r2SCAN + SOC gives Ti<sub>2</sub>Pt<sub>2</sub>GaBi in I-42d a valence spin splitting of 0.00 meV and a conduction spin splitting of 0.00 meV.

r2SCAN + SOC gives Sr<sub>3</sub>Ca<sub>2</sub>(PO<sub>4</sub>)<sub>3</sub>F in P1 a valence spin splitting of 3 meV and a conduction spin splitting of 0.00 meV.

r2SCAN + SOC gives Rb<sub>2</sub>Sc<sub>2</sub>HfS<sub>6</sub> in C2/m a valence spin splitting of 0.00 meV, a valence spin splitting coefficient α of 0.00 eV Å, a conduction spin splitting of 0.00 meV and a conduction spin splitting coefficient α of 0.00 eV Å.

r2SCAN + SOC gives BaBi<sub>2</sub>O<sub>6</sub> in Fddd a valence spin splitting of 0.00 meV, a valence spin splitting coefficient α of 0.00 eV Å, a conduction spin splitting of 0.00 meV and a conduction spin splitting coefficient α of 0.00 eV Å.

r2SCAN + SOC predicts that Na3LiTi2Si4O14·2H2O in C2/c has a valence spin splitting of 0.00 meV, a valence spin splitting coefficient α of 0.00 eV Å, a conduction spin splitting of 0.00 meV and a conduction spin splitting coefficient α of 0.00 eV Å.

r2SCAN + SOC predicts that Sr<sub>2</sub>ZnH<sub>6</sub> in P-3m1 has a valence spin splitting of 0.00 meV, a valence spin splitting coefficient α of 0.00 eV Å, a conduction spin splitting of 0.00 meV and a conduction spin splitting coefficient α of 0.00 eV Å.

r2SCAN + SOC gives Li<sub>2</sub>SrSnS<sub>4</sub> in I-42m a valence spin splitting of 0.00 meV and a conduction spin splitting of 0.00 meV.

r2SCAN + SOC gives Ba<sub>2</sub>AlO<sub>3</sub>F in P4/nmm a valence spin splitting of 0.00 meV, a valence spin splitting coefficient α of 0.00 eV Å, a conduction spin splitting of 0.00 meV and a conduction spin splitting coefficient α of 0.00 eV Å.

r2SCAN + SOC gives Sr2Mg3F10 in C2/m a valence spin splitting of 0.00 meV, a valence spin splitting coefficient α of 0.00 eV Å, a conduction spin splitting of 0.00 meV and a conduction spin splitting coefficient α of 0.00 eV Å.

r2SCAN + SOC predicts that TlSnCl3 in Cmcm has a valence spin splitting of 0.00 meV, a valence spin splitting coefficient α of 0.00 eV Å, a conduction spin splitting of 0.00 meV and a conduction spin splitting coefficient α of 0.00 eV Å.

r2SCAN + SOC gives Rb<sub>2</sub>O<sub>2</sub> in Immm a valence spin splitting of 0.00 meV, a valence spin splitting coefficient α of 0.00 eV Å, a conduction spin splitting of 0.00 meV and a conduction spin splitting coefficient α of 0.00 eV Å.

r2SCAN + SOC predicts that NaCaScCl<sub>6</sub> in P-31c has a valence spin splitting of 0.00 meV, a valence spin splitting coefficient α of 0.00 eV Å, a conduction spin splitting of 0.00 meV and a conduction spin splitting coefficient α of 0.00 eV Å.

r2SCAN + SOC predicts that UO2(IO3)2 in P21/c has a valence spin splitting of 0.00 meV, a valence spin splitting coefficient α of 0.00 eV Å, a conduction spin splitting of 0.00 meV and a conduction spin splitting coefficient α of 0.00 eV Å.

r2SCAN + SOC predicts that Ca<sub>4</sub>PNSe in Cmcm has a valence spin splitting of 0.00 meV, a valence spin splitting coefficient α of 0.00 eV Å, a conduction spin splitting of 0.00 meV and a conduction spin splitting coefficient α of 0.00 eV Å.

r2SCAN + SOC gives SrZn<sub>2</sub>N<sub>2</sub> in C2/m a valence spin splitting of 0.00 meV, a valence spin splitting coefficient α of 0.00 eV Å, a conduction spin splitting of 0.00 meV and a conduction spin splitting coefficient α of 0.00 eV Å.

r2SCAN + SOC gives RbAgPbCl<sub>6</sub> in P312 a valence spin splitting of 22 meV, a valence spin splitting coefficient α of 0.13 eV Å and a conduction spin splitting of 0.00 meV.